Computed values

monoclinic C₄Br₆ [C2/m]
functional: HSE06+BSE
exciton binding energy (lowest direct state): 1.864 eV
excitation energy of the lowest-lying bright excitonic state: 3.322 eV

orthorhombic Ti₃Nb₃Ge₄ [Amm2]
functional: PBEsol
mean atomic volume: 15.9 Å^3/atom

Cd3Hg2ZnTe6 [P3m1]
functional: MACE-MPA-0 (machine-learned potential)
remark: without LO-TO splitting
ω_max(Γ): 159 cm^-1

Cu2HgSnSe2S2 [Fmm2], +1.6% biaxial strain in the (001) plane
functional: SevenNet-0 (machine-learned potential)
strain-induced change in total energy: 1.842 meV per atom
mean in-plane stress σ_∥ (positive = tensile): 0.762 GPa

trigonal GaAl₅P₅Sb [P3m1]
functional: PET-OMat-S (machine-learned potential)
bulk elastic modulus: 72 GPa

orthorhombic Cs₂RbMnO₄ [Imm2], spins up-up-down
functional: PBEsol+U
net magnetic moment μ: 0.08 μB/atom

triclinic C₈H₇BrO₂ [P1̄], +2% biaxial strain in the (001) plane
functional: TPSSh
calculated E_g: 3.25 eV

monoclinic Mo₅CrN₆ [C2/m]
functional: PBEsol
net magnetic moment μ: 0.25 μB/atom

MnSe [P63/mmc], spins up-down-up-down
functional: HSE06
remark: doubtful: the result may owe much to the strain of another method's geometry
energy difference ΔE with respect to the FM-initialised solution: -285.2 meV per Mn atom

orthorhombic C₂H₁₀N₂O₅ [P2₁2₁2], +1.6% biaxial strain in the (100) plane
functional: HSE06+D3
longest H–neighbour distance in the first coordination sphere: 1.036 Å
strain perpendicular to the (100) plane: -1.142 %

tetragonal Ti₂Co₄CuRh [P4/mmm], at 7.5 GPa
functional: r2SCAN
remark: doubtful
mean atomic volume: 11.8 Å^3/atom

orthorhombic ZrSi₄C₃Ge₂ [Imm2]
functional: LAK
density of states within about 0.2 eV of the Fermi energy: 0.225 states/eV per atom